DFT results

## Ba2BiSbS6 [#12], +1.5% uniaxial strain along [100]
DFT (PBE) results
energy relative to the unstrained cell: 0.826 meV/atom
uniaxial stress, positive in tension: 0.652 GPa

## Ni3Sn2Sb2 [C2/m], -1% biaxial strain in the (100) plane
PET-OMAD-S (machine-learned potential) results
energy relative to the unstrained cell: 1.301 meV/atom
mean in-plane stress, positive in tension: -1.137 GPa

## CdTe, +3% biaxial strain in the (111) plane, other dimensions held
DFT (r2SCAN) results
energy relative to the unstrained cell: 16.26 meV/atom
mean in-plane stress, positive in tension: 2.478 GPa

## SnTe2 [#227], -3% biaxial strain in the (001) plane
PBE+D3(BJ) results
remark: doubtful
energy relative to the unstrained cell: 6.993 meV/atom